According to MS-PBEl, RhCo5Ni4 (P3m1) (-2.25% biaxial strain in the (0001) plane, other dimensions held) has a magnetic moment of 1.2 μB per atom.
According to LDA, K2MnBr4 (I4/mmm) (remark: not the ground state) has a magnetic moment of 0.7 μB per atom.
At the LDA+U level, NdYIn2Al4 (P4/mmm, no. 123) shows a magnetic moment of 0.1 μB per atom.
According to LDA, Y2TiPd6 (P6/mmm, no. 191) (lattice fixed to that of Y2TiCu6) has a magnetic moment of 0.1 μB per atom.